r2SCAN meta-GGA predicts that a (110)-oriented surface of Cu$_{8}$Ag (space group I4/mmm) has a γ$_{surf}$ of 1.5 J/m2. r²SCAN+U predicts that the double perovskite barium manganese tungstate (110) surface has an ionization energy of 4.8 eV. r2SCAN meta-GGA gives SrHf$_{4}$N$_{5}$ (space group I4/m) a formation energy from the elements of -1.6 eV per atom. r2SCAN meta-GGA predicts that Ta3C2 (space group P-3m1) has an elongation of the Wulff shape of 1, a flatness of the Wulff construction of 1.05, a Wulff-shape surface energy Σγ_hkl A$_{hkl}$/ΣA_hkl of 2.36 J/m2, a formation energy E$_{f}$ of 5 nm NPs of -0.420 eV per atom and a sphericity Ψ of the equilibrium particle shape of 0.85. r2SCAN meta-GGA gives NaNi2Se2 (space group P-3m1) (remark: the magnetic order is undecided) a maximum on-site magnetic moment of 0.73 μ_B, a magnetization of 0.00 T, an absolute spin polarisation at the Fermi level of 0.00 % and an energy change from FM to the most stable non-FM ordering of -1 meV per magnetic atom. r2SCAN meta-GGA gives a (10$\bar{2}$)-oriented surface of NiPt$_{3}$Si$_{4}$ (space group P2$_{1}$/m) (spin-restricted) a work function of 5.0 eV. RPBE predicts that a (001)-oriented surface of ThCr2Si2-type BaNi$_{2}$As$_{2}$ (slab: large) has an adsorption energy of atomic fluorine at the GGA-RPBE level of -2.041 eV. r²SCAN+rVV10 predicts that a (01$\bar{1}$3)-oriented surface of Ga$_{2}$S$_{3}$ (space group P$\bar{3}$m1) (remark: perhaps lowered by a distortion) has a γ$_{surf}$ of 0.2 J/m2. r²SCANh predicts that ZrCuSiAs-type LaMnAsO has an atomic volume of 19 Å^3/atom. r²SCAN+rVV10 gives Zr$_{3}$GaO (space group Pnma) a Wulff-shape surface energy Σγ_hkl A$_{hkl}$/ΣA_hkl of 2.034 J/m2, a surface area fraction of the dominant form on the equilibrium crystal shape of 17 %, a flatness of the Wulff construction of 1.01, an elongation of the Wulff shape of 1.06, a sphericity Ψ of the equilibrium particle shape of 0.97 and a formation energy E$_{f}$ of 5 nm NPs of -1.228 eV per atom. r²SCAN+rVV10 predicts that Ba3Si4P6 (space group P21/m) has a calculated bandgap energy of 0.6 eV. r2SCAN meta-GGA gives a (100)-oriented surface of YHf$_{5}$N$_{4}$ (space group C2/m) a γ$_{surf}$ of 1.6 J/m2. r2SCAN meta-GGA predicts that 2H-barium nickel trioxide (space group P63/mmc) has a magnetic moment of 0.0 Bohr magnetons per atom. r²SCAN+rVV10 gives a (110)-oriented surface of Zn$_{3}$BeO$_{4}$ (space group I$\bar{4}$2m) an electron affinity χ from a semilocal functional of 4.29 eV and a semilocal ionization energy of 6.39 eV. r2SCAN meta-GGA predicts that interstitial H in TiOsP (space group P-62m) (remark: in a cell of 18 atoms) has a H–host binding energy for a single guest atom of -0.47 eV and a lattice volume expansion due to a single hydrogen interstitial of 5.1 Å3. r2SCAN meta-GGA gives a (10$\bar{1}$1)-oriented surface of MnFeGa (space group P6$_{3}$/mmc) a work function of 4.2 eV.